Simulation summary

r2SCAN+rVV10 gives Ba3Ag2Zn2P4 in P-3m1 a sunlight absorbed by an opaque piece of 65 %, a daylight through a 10 nm film of 32 %, a width of hyperbolic range of 0.00 eV and a mean interband ε2 from 800 to 2500 nm of 0.49.

r2SCAN+rVV10 predicts that LaPdSb in P6₃mc, hexagonal has a sunlight absorbed by an opaque piece of 51 %, a daylight through a 10 nm film of 30 %, a width of hyperbolic range of 0.00 eV and a mean interband ε2 from 800 to 2500 nm of 9.9.

r2SCAN+rVV10 gives Bi₃LaMg₂ in Pmc2₁, orthorhombic a sunlight absorbed by an opaque piece of 48 %, a daylight through a 10 nm film of 24 %, a width of hyperbolic range of 0.00 eV and a mean interband ε2 from 800 to 2500 nm of 25.

r²SCAN gives Sc₄Si₃ in I-43d, cubic a sunlight absorbed by an opaque piece of 47 %, a daylight through a 10 nm film of 27 % and a mean interband ε2 from 800 to 2500 nm of 33.

r²SCAN predicts that F₆PdSb in Fm-3m, cubic has a sunlight absorbed by an opaque piece of 65 %, a daylight through a 10 nm film of 94 % and a mean interband ε2 from 800 to 2500 nm of 6.3.

r2SCAN+rVV10 predicts that PdS₅Ta₂ in Cmcm, orthorhombic has a sunlight absorbed by an opaque piece of 65 %, a daylight through a 10 nm film of 44 %, a width of hyperbolic range of 0.00 eV and a mean interband ε2 from 800 to 2500 nm of 5.7.

r2SCAN+rVV10 gives IS₈Ta₂ in I422, tetragonal a sunlight absorbed by an opaque piece of 68 %, a daylight through a 10 nm film of 53 %, a width of hyperbolic range of 0.83 eV and a mean interband ε2 from 800 to 2500 nm of 1.8.

r2SCAN+rVV10 gives BiSbTe in Pnma, orthorhombic a sunlight absorbed by an opaque piece of 43 %, a daylight through a 10 nm film of 16 %, a width of hyperbolic range of 0.00 eV and a mean interband ε2 from 800 to 2500 nm of 21.